Simulation summary

According to r2SCAN meta-GGA, an isolated 0.9 nm thick (0001) slab of Pd<sub>2</sub>Si in P-62m, hexagonal (film of 5 atomic layers at 300 K, two Pd/Si surface layers, each 1.75 Å from the adjacent Pd/Si layer as cleaved, current flow parallel to [1-100]) (remark: not checked against measurements) has a ballistic conductance per width (Fermi level shifted by -0.2 eV) of 4.73 G₀/nm, a ballistic conductance per width (Fermi level shifted by -0.1 eV) of 3.55 G₀/nm, a ballistic conductance per width (Fermi level shifted by +0.1 eV) of 4.31 G₀/nm and a ballistic conductance per width (Fermi level shifted by +0.2 eV) of 4.31 G₀/nm. According to RPBE on rescaled r²SCAN geometries, a free-standing 0.64 nm thick (0001) film of Ru in P63/mmc (3 atomic layers, with 7.9 Cl atoms/nm² adsorbed in an ordered layer on the top face, 300 K, current along [1-100]) (remark: not checked against measurements; the adsorbed atoms are so close that they probably repel and overlap) has a ballistic conductance per width (Fermi level shifted by -0.2 eV) of 12.5 G₀/nm, a ballistic conductance per width (Fermi level shifted by -0.1 eV) of 12.2 G₀/nm, a ballistic conductance per width (Fermi level shifted by +0.1 eV) of 11.8 G₀/nm and a ballistic conductance per width (Fermi level shifted by +0.2 eV) of 11.9 G₀/nm. According to RPBE on rescaled r²SCAN geometries, a free-standing 4.05 nm thick (111) film of Au in Fm-3m (17 atomic layers, 300 K, current along [1-21]) (remark: not checked against measurements) has a ballistic conductance per width (Fermi level shifted by -0.2 eV) of 41.4 G₀/nm, a ballistic conductance per width (Fermi level shifted by -0.1 eV) of 41.9 G₀/nm, a ballistic conductance per width (Fermi level shifted by +0.1 eV) of 43.0 G₀/nm and a ballistic conductance per width (Fermi level shifted by +0.2 eV) of 43.3 G₀/nm. At the r2SCAN meta-GGA level, an isolated 2.95 nm thick (110) slab of RuAl in Pm-3m, cubic (14 atomic layers thick, top surface covered by an ordered hydrogen overlayer at 7.9 atoms nm⁻², T = 300 K, current ∥ [001]) (remark: not checked against measurements; a slightly lower magnetic state may exist) shows a ballistic conductance per width (Fermi level shifted by -0.2 eV) of 45.8 G₀/nm, a ballistic conductance per width (Fermi level shifted by -0.1 eV) of 44.5 G₀/nm, a ballistic conductance per width (Fermi level shifted by +0.1 eV) of 40.7 G₀/nm and a ballistic conductance per width (Fermi level shifted by +0.2 eV) of 38.2 G₀/nm. According to r2SCAN meta-GGA, an isolated 0.68 nm thick (110) slab of WSi<sub>2</sub> in I4/mmm, tetragonal (3 atomic layers thick, top surface covered by an ordered hydrogen overlayer at 5.6 atoms nm⁻², T = 300 K, current ∥ [1-1-1]) (remark: not checked against measurements) has a ballistic conductance per width of 5.67 G₀/nm, a ballistic conductance per cross-sectional area of 0.644 ×10¹⁵ S/m², a ratio to the bulk's ballistic conductance per area of 4.23, a ratio to the bulk's conductivity (at the same constant relaxation time) of 1.91 and a ratio to the clean film's ballistic conductance (along the same crystal direction) of 0.799. At the RPBE on rescaled r²SCAN geometries level, an isolated 1.01 nm thick (0001) slab of TaN in P-6m2, hexagonal (7 atomic layers thick, Ta-terminated top and bottom, current in the [1-100] direction at 300 K) (remark: not checked against measurements; functionals differ widely on its moments) shows a ballistic conductance per width (Fermi level shifted by -0.2 eV) of 11.0 G₀/nm, a ballistic conductance per width (Fermi level shifted by -0.1 eV) of 10.1 G₀/nm, a ballistic conductance per width (Fermi level shifted by +0.1 eV) of 7.12 G₀/nm and a ballistic conductance per width (Fermi level shifted by +0.2 eV) of 5.58 G₀/nm. At the RPBE on rescaled r²SCAN geometries level, an isolated 1.86 nm thick (111) slab of Cu in Fm-3m, cubic (9 atomic layers thick, top surface covered by an ordered hydrogen overlayer at 9 atoms nm⁻², T = 300 K, current ∥ [1-21]) (remark: not checked against measurements) shows a ballistic conductance per width (Fermi level shifted by -0.2 eV) of 22.0 G₀/nm, a ballistic conductance per width (Fermi level shifted by -0.1 eV) of 21.5 G₀/nm, a ballistic conductance per width (Fermi level shifted by +0.1 eV) of 20.0 G₀/nm and a ballistic conductance per width (Fermi level shifted by +0.2 eV) of 20.3 G₀/nm. At the PBEsol + non-self-consistent spin-orbit coupling on rescaled r²SCAN geometries level, an isolated 1.72 nm thick (110) slab of PtAl in P2<sub>1</sub>3, cubic (conduction along [1-10] at 300 K, slab of 30 atomic layers cleaved to leave Al 0.65 Å above the underlying Al/Pt plane on each face) (remark: not checked against measurements) shows a ballistic conductance per width (Fermi level shifted by -0.2 eV) of 6.56 G₀/nm, a ballistic conductance per width (Fermi level shifted by -0.1 eV) of 7.30 G₀/nm, a ballistic conductance per width (Fermi level shifted by +0.1 eV) of 7.64 G₀/nm and a ballistic conductance per width (Fermi level shifted by +0.2 eV) of 7.05 G₀/nm. At the PBEsol on rescaled r²SCAN geometries level, an isolated 0.61 nm thick (100) slab of Al<sub>3</sub>Sc in Pm-3m, cubic (3-atomic-layer slab, Al termination on both surfaces, ordered Cl overlayer adsorbed on the upper one at a coverage of 6 atoms/nm², 300 K, current ∥ [010]) (remark: not checked against measurements) shows a ballistic conductance per width of 5.13 G₀/nm, a ballistic conductance per cross-sectional area of 0.650 ×10¹⁵ S/m², a ratio to the bulk's ballistic conductance per area of 1.11, a ratio to the bulk's conductivity (at the same constant relaxation time) of 0.874 and a ratio to the clean film's ballistic conductance (along the same crystal direction) of 0.904. According to RPBE on rescaled r²SCAN geometries, an isolated 1.11 nm thick (0001) slab of MoP in P-6m2, hexagonal (7-atomic-layer slab, Mo termination on both surfaces, ordered N overlayer adsorbed on the upper one at a coverage of 5.5 atoms/nm², 300 K, current ∥ [1-100]) (remark: not checked against measurements) has a ballistic conductance per width of 7.19 G₀/nm, a ballistic conductance per cross-sectional area of 0.498 ×10¹⁵ S/m², a ratio to the bulk's ballistic conductance per area of 0.834, a ratio to the bulk's conductivity (at the same constant relaxation time) of 0.364 and a ratio to the clean film's ballistic conductance (along the same crystal direction) of 0.762. According to RPBE on rescaled r²SCAN geometries, an isolated 1.75 nm thick (100) slab of W in Im-3m, cubic (11-monolayer film, J ∥ [011], 300 K) (remark: not checked against measurements) has a ballistic conductance per width of 15.3 G₀/nm, a ballistic conductance per cross-sectional area of 0.672 ×10¹⁵ S/m², a ratio to the bulk's ballistic conductance per area of 0.821 and a ratio to the bulk's conductivity (at the same constant relaxation time) of 0.386. According to RPBE on rescaled r²SCAN geometries, an isolated 0.94 nm thick (110) slab of Nb in Im-3m, cubic (4-monolayer film, J ∥ [001], 300 K) (remark: not checked against measurements) has a ballistic conductance per width of 19.8 G₀/nm, a ballistic conductance per cross-sectional area of 1.62 ×10¹⁵ S/m², a ratio to the bulk's ballistic conductance per area of 0.856 and a ratio to the bulk's conductivity (at the same constant relaxation time) of 0.793. At the RPBE on rescaled r²SCAN geometries level, an isolated 0.7 nm thick (110) slab of Ta in Im-3m, cubic (3 atomic layers thick, top surface covered by an ordered chlorine overlayer at 6.5 atoms nm⁻², T = 300 K, current ∥ [001]) (remark: not checked against measurements) shows a ballistic conductance per width (Fermi level shifted by -0.2 eV) of 11.3 G₀/nm, a ballistic conductance per width (Fermi level shifted by -0.1 eV) of 11.9 G₀/nm, a ballistic conductance per width (Fermi level shifted by +0.1 eV) of 11.2 G₀/nm and a ballistic conductance per width (Fermi level shifted by +0.2 eV) of 10.5 G₀/nm. According to r2SCAN meta-GGA, an isolated 1.09 nm thick (110) slab of Ir in Fm-3m, cubic (8-monolayer film, J ∥ [1-10], 300 K) (remark: not checked against measurements; a lower magnetic state may have been missed; magnetic here, unlike the bulk, perhaps spuriously; functionals differ widely on its moments) has a ballistic conductance per width (Fermi level shifted by -0.2 eV) of 20.7 G₀/nm, a ballistic conductance per width (Fermi level shifted by -0.1 eV) of 21.1 G₀/nm, a ballistic conductance per width (Fermi level shifted by +0.1 eV) of 23.2 G₀/nm and a ballistic conductance per width (Fermi level shifted by +0.2 eV) of 23.9 G₀/nm. At the r2SCAN meta-GGA level, an isolated 0.61 nm thick (111) slab of CoSi<sub>2</sub> in Fm-3m, cubic (6 atomic layers, Si termination top and bottom, bulk-truncated d<sub>12</sub>(Si–Co) = 0.77 Å, ordered Cl adatoms (8.2 nm⁻²) on the top face only, 300 K, I ∥ [1-21]) (remark: not checked against measurements) shows a ballistic conductance per width (Fermi level shifted by -0.2 eV) of 5.41 G₀/nm, a ballistic conductance per width (Fermi level shifted by -0.1 eV) of 4.87 G₀/nm, a ballistic conductance per width (Fermi level shifted by +0.1 eV) of 3.62 G₀/nm and a ballistic conductance per width (Fermi level shifted by +0.2 eV) of 3.42 G₀/nm. According to PBEsol on rescaled r²SCAN geometries, an isolated 0.49 nm thick (110) slab of ZrN in Fm-3m, cubic (3-monolayer film, J ∥ [001], 300 K) (remark: not checked against measurements) has a ballistic conductance per width (Fermi level shifted by -0.2 eV) of 3.41 G₀/nm, a ballistic conductance per width (Fermi level shifted by -0.1 eV) of 3.60 G₀/nm, a ballistic conductance per width (Fermi level shifted by +0.1 eV) of 3.97 G₀/nm and a ballistic conductance per width (Fermi level shifted by +0.2 eV) of 4.07 G₀/nm.